Simulation summary

Task: estimate the rVV10 result for ordered WTe1.75S0.25 (Pm) (+1.5% (001) biaxial strain).
Answer: theoretical energy band gap 0.00 eV

Q: What does HSE give for RbPH (P1) (with the lattice vectors of CsPH)?
A: The incompressibility is 5 GPa.

Q: What does r²SCAN give for Nb2TaMo (Fm-3m)?
A: The volume per atom is 17.3 Å^3/atom.

Task: estimate the GGA-PBEsol result for BaSrGa4 (P2/m) (remark: doubtful: it relaxed to a cell whose proportions differ from the given one's by over 8%).
Answer: enthalpy of formation -0.49 eV per atom

Task: estimate the r²SCAN result for CdHg3S4 (R3m) (+0.8% uniaxial strain along [1-100]).
Answer: volume per atom 26.0 Å^3/atom

Task: estimate the AM05 result for LaNiAl (C2/m).
Answer: density of states within about 0.2 eV of the Fermi energy 0.515 states/eV per atom

Task: estimate the B1WC result for ordered Si0.5Ge1.5N2O (P1) (+1.5% (001) biaxial strain).
Answer: theoretical minimum direct band gap 4.651 eV

Task: estimate the r²SCAN result for Ba5Hf4O13 (I4/mmm) (under uniaxial strain of -2% in the [001] direction).
Answer: average transverse strain 0.433 %

Q: What does BEEF-vdW give for Ag2Bi2ZrO4Se2 (I4/mmm)?
A: The median of the energy distribution of optical transitions is 3.850 eV.

Q: What does r²SCAN+D3(BJ) give for LuCl3 (lutetium(III) chloride) (Pmmn)?
A: The volume per atom is 26.5 Å^3/atom.

Q: What does PET-OMat-S (machine-learned potential) give for Al3In2N2Sb3 (Cm)?
A: The modulus of rigidity (Hill average) is 31.49 GPa, the polycrystalline Young's modulus (Hill) is 81.07 GPa, the VRH Poisson's ratio is 0.287, the longitudinal wave speed cL in a polycrystal is 4.561 km/s, the isotropic aggregate VS is 2.492 km/s and the Debye temperature from elastic constants is 290.7 K.

Task: estimate the GGA-PBEsol result for Fe6Co (R-3m).
Answer: density of states within about 0.2 eV of the Fermi energy 0.833 states/eV per atom, spin polarisation of the electronic states near the Fermi level 34.56 %, largest on-site spin moment 2.443 Bohr magnetons, magnetocrystalline anisotropy K per atom (K > 0 for an easy axis) 0.003 meV/atom, MAE per unit volume (positive for easy-axis anisotropy) 0.042 MJ/m³ and orbital magnetic moment of the most magnetic element 0.047 Bohr magnetons

Task: estimate the GGA-PBEsol result for zincblende Sn0.5Ge0.5.
Answer: volume per atom 28.5 Å^3/atom

Task: estimate the rVV10 result for C14H8ClNO2 (P2_12_12_1) (at 1.5 GPa).
Answer: lowest zone-center optical phonon frequency (negative if imaginary) 27.21 1/cm

Task: estimate the GGA-PBEsol result for Mg2Ag3Cd3 (P-6m2) (under uniaxial strain of +0.8% in the [1-100] direction).
Answer: volume per atom 18.5 Å^3/atom

Task: estimate the HSE result for MgHg2S3 (Cc) (under uniaxial strain of +2.4% in the [010] direction).
Answer: unit-cell parameter a 7.058 Å, b lattice parameter 12.66 Å, lattice constant c 7.081 Å, calculated density 5.775 g/cm³, average nearest-neighbor distance 2.494 Å and shortest S–neighbor distance in the first coordination shell 2.455 Å